At the DFT-r2SCAN level, a (110)-oriented surface of B2 MgAu (Pm3̄m) shows a work function φ of 4.10 eV. At the DFT-r2SCAN level, a (202̄1)-oriented surface of LaPt₂Al₃ (P6/mmm) shows a work function φ of 3.77 eV.